Calculated properties

When Se substituting for Bi (site 3 of 3) in Y₄SbBi₃ [P2/c, no. 13] (site fraction 1/12) is calculated with r2SCAN meta-GGA, the substitution energy E_sub is -1.8 eV. When a (001)-oriented slab of La₃Ag₂Al₄ (film thickness ~8 Å, plane indexed on the ordered lattice, In replacing the outermost Al atoms) is calculated with HSE06 hybrid DFT, the computed E_gap is 0.0 eV. When a neutral F vacancy in CuF3 [P6322] (24-atom cell) is calculated with PBE0 (remark: doubtful), the computed maximum bandgap in the neighbourhood of the Fermi energy is 2.002 eV, the computed ε(lowest unoccupied) − ε(highest occupied) is 2.002 eV and the max. atomic spin moment m_s is 1.209 μB. We ran r2SCAN meta-GGA on HfPd14Al [P4/mmm] and found that its a is 5.555 Å and its unit-cell edge length c is 7.819 Å. When MgAl₂Te₄ [Ama2, no. 40] is calculated with PET-OMAD-S (machine-learned potential), the atomic volume is 32 Å^3/atom. We ran HSE06 hybrid DFT on Au substituting for Zn in zinc-blende ZnS (3.7% Au-doped) and found that its net spin magnetic moment per cell is 1 μB and its max. atomic spin moment m_s is 0.267 μB. When Y₂Sc₄Sn₃O₂ [I4/mmm, no. 139] is calculated with DFT (PBEsol), the atomic volume is 20 Å^3/atom. We ran DFT (PBEsol) on the ScMn₂Al₅(100) surface [I4/mmm, no. 139] (7.8 Å slab) and found that its N(E) within ~0.2 eV of E_F is 0.713 states/eV per atom, its spin polarization P close to the Fermi level is -19.85 % and its max. atomic spin moment m_s is 3.118 μB.